Simulation summary

Task: estimate the DFT-HSE06 result for N on Si's site near the interface of pseudomorphic Si0.75Ge0.25 on Si(001) (3.7 Å on the Si side of interface 1, site bonded to 4 Si atoms) (remark: one site in one model; this method missed its lab check).
Answer: isotropic Si-29 hyperfine coupling constant of the atom with the largest spin density, charge state 0 -244.7 MHz

Task: estimate the DFT-HSE06 result for a Si vacancy near the interface of SiO2 on Si0.75Ge0.25(001) strained to Si (7.8 Å into the Si0.75Ge0.25 from interface 1, at a site bonded to 1 Ge + 3 Si) (remark: one site in one model; this method missed its lab check).
Answer: isotropic Si-29 hyperfine coupling constant of the atom with the largest spin density, charge state -1 -284.2 MHz